First-principles data

When the point defect Zr_Al in purple plague (AuAl₂) (Fm-3m) (1 out of 32) is calculated with GGA-PBEsol (remark: doubtful), the DOS near EF (about ±0.4 eV) is 0.331 states/eV per atom.
When HfTi3N (Amm2) is calculated with r2SCAN+rVV10+SOC, the DOS near EF (about ±0.4 eV) is 0.759 states/eV per atom.
When the point defect Hf_Nb in Nb₂IrRh (P4/mmm) (1 out of 16) is calculated with HSE, the DOS near EF (about ±0.4 eV) is 0.635 states/eV per atom.
We ran BEEF-vdW on Zr₆GaSb₂ (P-62m) and found that its DOS near EF (about ±0.4 eV) is 0.518 states/eV per atom.
We ran LDA on the point defect Ti_Zr in CdI2-type zirconium ditelluride (25% Ti doping) and found that its DOS near EF (about ±0.4 eV) is 0.395 states/eV per atom.
When Ca3Ga2Ge2 (Immm) is calculated with HSE, the DOS near EF (about ±0.4 eV) is 0.217 states/eV per atom.
We ran SOGGA on a neutral C interstitial in Ti3Cu (Pm-3n) (32-atom cell) and found that its DOS near EF (about ±0.4 eV) is 1.144 states/eV per atom.
We ran HSEsol on the point defect Zn_In in Hf₃Rh₂In₃ (P31m) (1 out of 18) and found that its DOS near EF (about ±0.4 eV) is 0.342 states/eV per atom.